ZrMoGe(100) (Pnma, No. 62), thickness t = 10.5 Å | r2SCAN meta-GGA | γ_surf 2.79 J/m^2
Ba3Mg4La(110) (P4/mmm, No. 123), thickness t = 8.8 Å | DFT (PBEsol) | WF 2.72 eV
RbBrF (I4/mmm, No. 139) | HSE06 hybrid DFT | calculated band gap 3.66 eV
NbAuAl (P-6m2), (11-20) surface, 10.9 Å film | DFT (PBEsol) (remark: doubtful: the smearing may have much effect on the result) | WF 4.68 eV